Calculated properties

crystal; symmetry; system; functional; remark; highest-frequency Γ mode without LO–TO splitting [cm^-1]
ReO3; P6322; -; DFT (PBEsol); without LO-TO splitting; 916
Na4BN2Cl; P4/mmm; -; DFT (PBEsol); without LO-TO splitting; 1629
PbZrO3; Amm2; -0.75% uniaxial strain along [010]; PET-OMat-S (machine-learned potential); without LO-TO splitting; 541
ScCu2InO4; P-3m1; (0001) in-plane biaxial strain of +2%; MACE-MPA-0 (machine-learned potential); without LO-TO splitting; 674
HfTi2GeO8; Pmm2; -; DFT (PBEsol); without LO-TO splitting; 751
ZrTiV2O8; Imm2; -; MACE-MPA-0 (machine-learned potential); without LO-TO splitting; 716
Ta2ZrCN2; Cm; -; SevenNet-l3i5 (machine-learned potential); without LO-TO splitting; 667
GeHfO4; P21/c; -; DFT (r2SCAN); without LO-TO splitting; 813